Co3In2Te2 (#166) was studied in LDA (remark: doubtful: it includes the strain energy of another functional's geometry), where its formation energy equals 0.11 eV/atom. PbZnSe2 (#187) was studied in PBE+D3(BJ), where its formation energy equals -0.34 eV/atom.